First-principles data

Formula, Space group, Theory, Remark, Result, expt.
demicheleite-(Br) (BiSBr), -, PBE0, -, calculated energy band gap 3.39 eV, optical gap = 1.96 eV (optical absorption)
CeNi2Al3, P6/mmm, r²SCAN, in its own antiferromagnetic order, total magnetic moment per atom 0.00 μB/atom, -